Formula & Space group & Case & Functional & Remark & Result \\
\hline
intermetallic Pt7Cu & Fm-3m & Zn substituting for Cu, 1 in 4 & r²SCAN & - & DOS near EF (about ±0.4 eV) 1.059 states/eV per atom \\
zirconium titanium molybdenum nitride (Zr3TiMo2N6) & P-1 & - & LAK & - & DOS near EF (about ±0.4 eV) 0.385 states/eV per atom \\
intermetallic La3Pd2Au3 & Cmcm & - & r2SCAN-L & - & DOS near EF (about ±0.4 eV) 0.564 states/eV per atom \\
Ti2VCN2 & I4/mmm & Ni substituting for vanadium, 1 in 5 & LDA & - & DOS near EF (about ±0.4 eV) 0.416 states/eV per atom \\
BaCuO2 & P4/mmm & Se substituting for O, 1 in 16 & BEEF-vdW & - & DOS near EF (about ±0.4 eV) 0.297 states/eV per atom \\
intermetallic Ir7Co & Fm-3m & Rh substituting for Co, 1 in 4 & mTASK & - & DOS near EF (about ±0.4 eV) 0.836 states/eV per atom; spin polarization near EF -0.63 %; largest on-site spin moment 2.376 μ_B \\
InAl2N2As & Cm & P substituting for N (site 1 of 4), 1 in 12 & HSE03 & - & DOS near EF (about ±0.4 eV) 0.034 states/eV per atom \\
Fe2SiGe & P4/mmm & - & HSE & doubtful & DOS near EF (about ±0.4 eV) 0.094 states/eV per atom \\
calcium rhodium boride (Ca2Rh6B) & Fm-3m & neutral B vacancy, 36-atom cell & GGA-PBEsol & - & DOS near EF (about ±0.4 eV) 0.866 states/eV per atom \\
intermetallic PtNiCu2 & I4/mmm & - & vdW-DF-C09 & - & DOS near EF (about ±0.4 eV) 1.397 states/eV per atom \\
intermetallic Au3GaAl2 & P2_1/m & neutral Au-on-Ga antisite defect, 24-atom cell & LDA & - & DOS near EF (about ±0.4 eV) 0.285 states/eV per atom \\
MoSi2-type Ti2Pd & - & vanadium substituting for Ti, 10% V & GGA-PBEsol & doubtful: the average over energy may be far from the value at the Fermi level itself, and can even change the other way & DOS near EF (about ±0.4 eV) 0.872 states/eV per atom \\
potassium palladium nickel hydride (K2PdNiH6) & P-3m1 & neutral Ni self-interstitial, 30-atom cell & LDA & - & DOS near EF (about ±0.4 eV) 0.130 states/eV per atom \\
Pt2CuIn & I4/mmm & - & HSE12s & - & DOS near EF (about ±0.4 eV) 0.232 states/eV per atom \\
HfZr3N2 & Amm2 & S substituting for N (next to 1 Hf and 5 Zr), 1 in 8 & HSE & - & DOS near EF (about ±0.4 eV) 0.334 states/eV per atom \\
vanadium gallium silicide (V5Ga2Si) & I4/mcm & Al substituting for Ga, 25% Al & WC & - & DOS near EF (about ±0.4 eV) 0.636 states/eV per atom \\